DFT results

[r²SCAN, against HSE06's band edges] trigonal calcium magnesium oxide (Ca2MgO3) (P-3m1), substitutional Sr on the Ca site: defect donor level below the conduction band edge = 5.22 eV, energy separation between the deepest defect level and the nearest band edge = 0.51 eV
[r²SCAN, against HSE06's band edges] Zr3O3N2 (Cmcm), interstitial Zn: defect donor level below the conduction band edge = 1.45 eV, energy separation between the deepest defect level and the nearest band edge = 1.45 eV
[a hydrogen-like model (on r²SCAN's band mass)] rhombohedral indium aluminum oxide (In3AlO6) (R-3), Mg interstitial defect (remark: a hydrogen-like estimate): defect donor level below the conduction band edge = 0.03 eV, energy separation between the deepest defect level and the nearest band edge = 0.12 eV
[r²SCAN+rVV10, against HSE06's band edges] Cu2CdSnTe4 (I-42m), interstitial Mg: defect donor level below the conduction band edge = 0.08 eV, energy separation between the deepest defect level and the nearest band edge = 0.23 eV
[r²SCAN, against HSE06's band edges] trigonal AlSiCN (P3m1), S interstitial defect: defect donor level below the conduction band edge = 3.36 eV, energy separation between the deepest defect level and the nearest band edge = 1.06 eV
[r²SCAN+rVV10, against HSE06's band edges] Cs2In2Sb3 (P21/c), interstitial Cl: defect donor level below the conduction band edge = 1.24 eV, acceptor ionisation energy (E_A − E_V) = 0.23 eV, energy separation between the deepest defect level and the nearest band edge = 0.23 eV
[a hydrogen-like model (on r²SCAN's band mass)] monoclinic Ca6Si2O (P21/c), F interstitial defect (remark: a hydrogen-like estimate): defect donor level below the conduction band edge = 0.01 eV, energy separation between the deepest defect level and the nearest band edge = 0.01 eV
[r²SCAN, against HSE06's band edges] orthorhombic Si2ON2 (Cmc21), Na interstitial defect: defect donor level below the conduction band edge = 0.98 eV, acceptor ionisation energy (E_A − E_V) = 5.63 eV, energy separation between the deepest defect level and the nearest band edge = 0.98 eV
[a hydrogen-like model (on r²SCAN+rVV10's band mass)] stannite-type Cu2CdGeTe4, Al interstitial defect (remark: a hydrogen-like estimate): defect donor level below the conduction band edge = 0.02 eV
[r²SCAN, against HSE06's band edges] epsilon-Bi2O3 (Pccn), interstitial Ni: defect donor level below the conduction band edge = 0.26 eV, acceptor ionisation energy (E_A − E_V) = 3.01 eV, energy separation between the deepest defect level and the nearest band edge = 1.29 eV
[r²SCAN, against HSE06's band edges] orthorhombic Zn2SnSiN4 (Pmn21), substitutional Mn on the Sn site: defect donor level below the conduction band edge = 1.41 eV, acceptor ionisation energy (E_A − E_V) = 1.73 eV, energy separation between the deepest defect level and the nearest band edge = 1.14 eV
[r²SCAN+rVV10, against HSE06's band edges] triclinic NbSe2Cl2 (P-1), substitutional Ge on the Se site: defect donor level below the conduction band edge = 1.68 eV, acceptor ionisation energy (E_A − E_V) = 1.35 eV, energy separation between the deepest defect level and the nearest band edge = 0.53 eV
[a hydrogen-like model (on r²SCAN's band mass)] orthorhombic AgInS2, H interstitial defect (remark: a hydrogen-like estimate): defect donor level below the conduction band edge = 0.02 eV, energy separation between the deepest defect level and the nearest band edge = 0.02 eV
[r²SCAN, against HSE06's band edges] tetragonal zirconium titanium oxide (Zr3TiO8) (I-42m), Fe interstitial defect: defect donor level below the conduction band edge = 1.15 eV, energy separation between the deepest defect level and the nearest band edge = 2.19 eV
[r²SCAN+rVV10, against HSE06's band edges] orthorhombic MgSnAsP (I212121), substitutional B on the Sn site: defect donor level below the conduction band edge = 1.41 eV, acceptor ionisation energy (E_A − E_V) = 0.30 eV, energy separation between the deepest defect level and the nearest band edge = 0.30 eV
[r²SCAN, against HSE06's band edges] scheelite ScVO4, antisite Sc on the vanadium sublattice: defect donor level below the conduction band edge = 3.10 eV, acceptor ionisation energy (E_A − E_V) = 1.37 eV, energy separation between the deepest defect level and the nearest band edge = 1.37 eV